Computed values

With r2SCAN+rVV10, we obtain for CaMoO3(SeO3) [P21] a formation energy per atom of -2.1 eV/atom.